| crystal | method | remark | result |
|---|---|---|---|
| Fm-3m MgO(100) on P-3m1 Li2CeN2(0001) | r2SCAN+rVV10 | - | work of separation 1.10 J/m²; shortest distance across 1.86 Å; interface dipole 0.92 eV |
| P-31m Ta2N(10-10) on P21/m ZrSe3(001) | r2SCAN+rVV10 | this method failed a lab check: work of separation | work of separation 2.11 J/m² |